clean (0001) face of α-phase Al2O3, band of the rock of CH3 bonded to N (the 4th highest in wavenumber of 4 such; 5 modes per cell) at the reacting site after the step SiMe2(NMe2)2 → SiMe2(NMe2)* + NMe2*, in-plane cell area of 1.4 nm²
functional: rev-vdW-DF2
remark: such values missed their lab check in r2SCAN+rVV10; other bonds also changed, which the equation doesn't show; the product may have lower forms
intensity-weighted mean harmonic frequency: 1092 cm^-1

scission of CHCCHCHCC* into CCHCHCC* and CH* on Al-terminated ZrAl3 (110) in the D0₂₃ (ZrAl3-type) structure
functional: harmonic transition-state theory on RPBE//rev-vdW-DF2
log10 of the rate constant of the forward reaction in s⁻¹ at 200 °C: 2.2
log10 of the rate constant of the forward reaction in s⁻¹ at 300 °C: 4.2
log10 of the rate constant of the forward reaction in s⁻¹ at 400 °C: 5.6
log10 of the site-normalized backward rate constant in s⁻¹ at unit coverages, 300 °C: 4.1

Zn4SeS3 [P-43m], interstitial Na, an ordered alloy
functional: HSE06 + a hydrogenic model with r2SCAN's band mass
remark: a lower state may be missing; the host's gap may be too narrow; this method missed its lab check
donor level (0/+) above Ev: 3.00 eV
donor level (0/+) below Ec: 0.03 eV

(0001) face of beta-Si3N4 carrying 6.0 NH2 sites and 6.0 NH sites per nm², band of the antisymmetric C-H stretch of CH3 bonded to N (the lower in wavenumber of 2 such; 2 modes per cell) at the reacting site after the step N-Hf(NH2)(NMe2)2* + NH3 → N-Hf(NH2)2(NMe2)* + HNMe2 (earlier: Hf(NMe2)4 binds at N-H and loses NMe2 as HNMe2, then NH3 replaces the grafted group's NMe2 with NH2, releasing HNMe2), in-plane cell area of 1.5 nm²
functional: r2SCAN+rVV10
remark: such values missed their lab check in r2SCAN+rVV10; the product may have lower forms
intensity-weighted mean harmonic frequency: 2943 cm^-1
band position with Morse anharmonic correction: 2804 cm^-1
vibrational wavenumber in the harmonic approximation with hydrogen exchanged for deuterium: 2178 cm^-1

amorphous In-Ga-Zn-O (In:Ga:Zn = 10:1:1), O atom (bonded to 2 In, 1 Ga and 1 Zn; 3.93 Å from the defect) at interstitial H (charge +1; as a hydroxyl; nearest metals In at 2.6 Å, In at 2.6 Å, Zn at 2.7 Å, In at 2.8 Å and In at 3.3 Å)
functional: LAK on r2SCAN geometries
remark: such values missed their lab check; a learned potential made the glass
NQCC C_Q for ¹⁷O: -3.18 MHz

cubic Sc2O3 [Ia-3], interstitial La, in the lowest form on its migration path
functional: HSE06
remark: a rival form or path lies close; not checked against measurements
charge-state +3 relaxation volume, Fermi level pinned to the valence band edge: 20.2 Å3
relaxation volume in charge state +3 with the Fermi level at the conduction band minimum: 24.1 Å3

CH3CH2I(ads) → CH2CH2I(ads) + H(ads) on Ru(0001) at a PhEt precoverage of 1.3 nm⁻², 1.59 nm² cell, PhEt: ethylbenzene
functional: optB88-vdW//rev-vdW-DF2
remark: the same calculation in rev-vdW-DF2 missed its lab check on clean surfaces' barriers; a reactant or product has no intact minimum; further bonds break past the saddle
forward barrier Ea,fwd, referenced to the adsorbed reactant: 0.15 eV

bare GaAs(110), C atom (bonded to 3 H and N; one of 6 alike) of intact adsorbed HfCp(NMe2)3, coverage 0.74 per nm²
functional: HSE06 ΔSCF on r2SCAN+rVV10 geometries
remark: its lab check passed, but had no case like this
C 1s core ionization energy (relative to the vacuum level of the surface with no adsorbate, calibrated using one experimental peak): 290.27 eV

aqueous cleavage of the Si-O bond of Si(OH)3-OC(O)CH3 (a cluster model of deposited SiO2) by H3PO4, 3 extra explicit H2O, [etchant] = 1 M, associative pathway
functional: PBE0-D3(BJ)/SMD//B3LYP-D4
remark: this method missed its lab check; in ωB97M-V/SMD it lies below a neighboring minimum, so is no barrier from that side
ΔG‡ of TS2 (Si–O scission with 2 H transfers, 25 °C) measured from the separated reactants: 14.0 kJ mol⁻¹

ruthenium aluminide [Pm-3m], vanadium atom occupying a Ru lattice site
functional: r2SCAN
net Bader charge of vanadium: 0.81 e
atomic magnetic moment of vanadium: 0 Bohr magnetons
defect relaxation volume: 2.8 Å3
minimum V-Ru distance: 2.52 Å
minimum V-Al distance: 2.63 Å

thermal ALD of NiAl on Al-terminated NiAl(100) from Ni(CH2CHCH2)Cp, then AlH3(N(CH3)3), doses: 10 Pa for 2 s then 100 Pa for 10 s, with 5 s purges
functional: a mean-field microkinetic model on RPBE//rev-vdW-DF2 (worse than guessing on published processes)
remark: this model missed its lab check; growth from the precursor alone may be false; the precursor already loosens a ligand as it lands; the model has no sink for the precursor's carbon, so any that stays limits growth; saturation is unsure, as dense layers rebuild the surface; the cycles deposit an excess of the co-reactant's metal, with solid Al4C3 favoured; the co-reactant alone keeps depositing its own metal
net Al GPC at 100 °C: 830 atoms/nm²
net Ni GPC at 100 °C: 0.00 atoms/nm²

molybdenum [Im-3m], ordered alloy with chromium at a site fraction x = 1/16 on the molybdenum sublattice, neutral Mo15Cr supercell, space group Pm-3m, uniaxial tension along [100], transverse stresses relaxed
functional: PBEsol
tensile Cauchy stress σ at a strain of 12.5%: 28.7 GPa
tensile Cauchy stress σ at a strain of 13.8%: 27.8 GPa
tensile Cauchy stress σ at a strain of 15%: 26.4 GPa